Simulation summary

Task: estimate the RPBE on rescaled r²SCAN geometries result for an additional B atom in a-Ti42Si8N50 (in one cell, at the highest saddle of the easiest endless path, with nearby atoms N 1.39, Si 1.90, Si 2.14, Ti 2.15 Å away, without zero-point energy) (remark: not checked against measurements; the glass itself settled at a site, which makes this unsure; a cell of the glass isn't fully settled; the settled glass's own saddles weren't calculated, which makes the barrier unsure; for H in metallic glasses such barriers are mostly above the measured ones; a learned potential made the glass).
Answer: energy barrier to diffusion E_diff 2.95 eV

Task: estimate the r2SCAN meta-GGA result for an additional O atom in a-W4N (in one cell, at the highest saddle of the easiest endless path, with nearby atoms W 1.93, W 1.95, W 2.16, W 2.19 Å away, without zero-point energy) (remark: not checked against measurements; a site's energy may be too low, if the glass itself settled; a most stable site has a host atom moved to another place, and a lower one may have been missed; for H in metallic glasses such barriers are mostly above the measured ones; a learned potential made the glass).
Answer: energy barrier to diffusion E_diff 2.15 eV

Task: estimate the PBEsol on rescaled r²SCAN geometries result for an additional C atom in a-Mo2C (in one cell, at the highest saddle of the easiest endless path, with nearby atoms C 1.41, Mo 2.02, Mo 2.11, Mo 2.22, Mo 2.32, Mo 2.46 Å away, without zero-point energy) (remark: not checked against measurements; a most stable site has a host atom moved to another place, and a lower one may have been missed; exchange with the host's own atoms wasn't searched, and may be easier; for H in metallic glasses such barriers are mostly above the measured ones; a learned potential made the glass).
Answer: energy barrier to diffusion E_diff 2.94 eV

Task: estimate the PBEsol on rescaled r²SCAN geometries result for an extra Ar atom in amorphous TiSi (in one cell, at the highest saddle of the easiest endless path, with nearby atoms Ti 2.34, Ti 2.40, Ti 2.45, Si 2.68 Å away, without zero-point energy) (remark: not checked against measurements; a site's energy may be too low, if the glass itself settled; a most stable site has a host atom moved to another place, and a lower one may have been missed; the chain of hops may not join up in DFT; for H in metallic glasses such barriers are mostly above the measured ones; a learned potential made the glass).
Answer: energy barrier to diffusion E_diff 2.63 eV